{"compound": "CaF2", "space_group": "Fm-3m", "system": "(100) surface, fluorite-type structure, 16.3 Å slab, relaxed in the 1×1 cell, a cut that shares one atomic plane's atoms between the two sides, with F outermost on both sides, for the Ca atom 1.07 Å below the outermost atom", "method": "r²SCAN", "remark": "may depend on the slab's thickness", "outward relaxation relative to the bulk-terminated position [Å]": 0.03, "magnitude of the lateral shift from the unrelaxed bulk position [Å]": 0.00, "Bader effective charge Q [e]": 1.68, "nearest Ca–F separation [Å]": 2.2}
{"compound": "BP", "space_group": "F-43m", "system": "(100) surface, 18.1 Å slab, relaxed in the 1×1 cell, cut between atomic planes 1.13 Å apart, with P outermost on one side and B on the other, on the side cut with B outermost, for the B atom 1.12 Å below the outermost atom", "method": "r²SCAN", "remark": "may depend on the slab's thickness", "outward relaxation relative to the bulk-terminated position [Å]": -1.31, "magnitude of the lateral shift from the unrelaxed bulk position [Å]": 1.61, "Bader effective charge Q [e]": -0.07, "nearest-neighbor B-B distance [Å]": 1.74}
{"compound": "hafnium disilicide (100) surface", "space_group": "Cmcm", "system": "C49 phase with c < a < b, 16.5 Å-thick slab relaxed in a 1×1 cell, cleaved so that one atomic plane's atoms go partly to each side, 1 Hf and 1 Si per cell on top of one surface and 1 Hf and 3 Si per cell on the other, surface with 1 Hf and 1 Si per cell on top, Hf atom at a depth of 1.27 Å from the outermost atom", "method": "r²SCAN", "remark": "r2SCAN probably overstates the clean faces' magnetism", "outward relaxation relative to the bulk-terminated position [Å]": -1.26, "magnitude of the lateral shift from the unrelaxed bulk position [Å]": 1.82, "Bader effective charge Q [e]": 1.31, "nearest Hf–Si separation [Å]": 2.664, "magnetic moment on the atom [μB]": 0.04}
{"compound": "ZrSi2", "space_group": "Cmcm", "system": "(001) surface, C49 structure, axes c < a < b, 18.3 Å slab, relaxed in the 1×1 cell, cut between atomic planes 1.83 Å apart, with Zr and Si outermost on both sides, for the Si atom 0.23 Å below the outermost atom", "method": "r²SCAN", "outward relaxation relative to the bulk-terminated position [Å]": -0.10, "magnitude of the lateral shift from the unrelaxed bulk position [Å]": 0.03, "Bader effective charge Q [e]": -0.59, "nearest-neighbor Si-Si distance [Å]": 2.475}
{"compound": "zirconium oxide (100) surface", "space_group": "P4_2/nmc", "system": "tetragonal structure, 18.0 Å slab, relaxed in the 1×1 cell, cut between atomic planes 1.80 Å apart, with Zr and O outermost on both sides, for the outermost O atom", "method": "r²SCAN", "remark": "may depend on the slab's thickness", "outward relaxation relative to the bulk-terminated position [Å]": 0.17, "magnitude of the lateral shift from the unrelaxed bulk position [Å]": 0.86, "Bader effective charge Q [e]": -1.32, "nearest O–Zr separation [Å]": 2.114}
{"compound": "gallia (111) surface", "space_group": "C2/m", "system": "β-gallia-type structure, axes b < c < a, β = 104°, 17.9 Å slab, relaxed in the 1×1 cell, cut between atomic planes 1.16 Å apart, with O outermost on both sides, on one of the slab's two faces, for the O atom 0.38 Å below the outermost atom", "method": "r²SCAN", "remark": "a lower structure may be missing", "outward relaxation relative to the bulk-terminated position [Å]": -0.24, "magnitude of the lateral shift from the unrelaxed bulk position [Å]": 0.41, "Bader effective charge Q [e]": -1.27, "nearest O–Ga separation [Å]": 1.876}
{"compound": "nickel", "space_group": "Fm-3m", "system": "close-packed step with a triangular microfacet (type B) between (111) terraces, Ni atom coordinated by 11 atoms within 2.94 Å, non-reconstructed (775) vicinal with single-height steps separating terraces of width 13.4 Å", "method": "GGA-PBEsol", "displacement u⊥ from the bulk lattice site (normal to the vicinal plane, positive outwards) [Å]": 0.04, "mean bond strain with respect to the bulk crystal [%]": -0.1, "εd − EF (occupied states only) [eV]": -2.02, "magnetic moment on the atom [μB]": 0.63}
{"compound": "Ir", "space_group": "Fm-3m", "system": "step along [001] on the (110) surface, unreconstructed, one layer high, from the vicinal (430) surface with terraces 9.5 Å wide, for the Ir atom with 9 neighbours within 3.25 Å", "method": "GGA-PBEsol", "displacement u⊥ from the bulk lattice site (normal to the vicinal plane, positive outwards) [Å]": -0.05, "mean bond strain with respect to the bulk crystal [%]": -0.9, "εd − EF (occupied states only) [eV]": -3.21}
{"compound": "CoSi2", "space_group": "Fm-3m", "system": "(210) surface, fluorite-type structure, 15.4 Å slab, relaxed in the 1×1 cell, cut between atomic planes 0.59 Å apart, with Co outermost on one side and Si on the other, on the side cut with Si outermost, for the outermost Si atom", "method": "r²SCAN", "remark": "r2SCAN probably overstates the clean faces' magnetism", "outward relaxation relative to the bulk-terminated position [Å]": -0.12, "magnitude of the lateral shift from the unrelaxed bulk position [Å]": 0.11, "Bader effective charge Q [e]": 0.28, "nearest Si–Co separation [Å]": 2.235}
{"compound": "strontium monoxide (211) surface", "space_group": "Fm-3m", "system": "Sr atom nearest the vacuum, 15.8 Å slab cut between atomic layers separated by 1.05 Å, top and bottom both ending in Sr and O, positions optimized in the 1×1 cell", "method": "r²SCAN", "remark": "may depend on the slab's thickness", "outward relaxation relative to the bulk-terminated position [Å]": 0.47, "magnitude of the lateral shift from the unrelaxed bulk position [Å]": 2.28, "Bader effective charge Q [e]": 1.44, "nearest Sr–O separation [Å]": 2.247}
{"compound": "FeAl", "space_group": "Pm-3m", "system": "(211) surface, 16.2 Å slab, relaxed in the 1×1 cell, a cut that shares one atomic plane's atoms between the two sides, with Al outermost on one side and Fe on the other, on the side cut with Fe outermost, for the outermost Fe atom", "method": "r²SCAN", "remark": "a lower, probably false magnetic state was set aside", "outward relaxation relative to the bulk-terminated position [Å]": -0.46, "magnitude of the lateral shift from the unrelaxed bulk position [Å]": 2.35, "Bader effective charge Q [e]": -0.46, "nearest-neighbor Fe-Fe distance [Å]": 2.055}
{"compound": "AlP", "space_group": "F-43m", "system": "(110) surface, 19.4 Å slab, relaxed in the 1×1 cell, cut between atomic planes 1.94 Å apart, with Al and P outermost on both sides, for the Al atom 2.02 Å below the outermost atom", "method": "r²SCAN", "outward relaxation relative to the bulk-terminated position [Å]": 0.09, "magnitude of the lateral shift from the unrelaxed bulk position [Å]": 0.02, "Bader effective charge Q [e]": 2.11, "nearest Al–P separation [Å]": 2.361}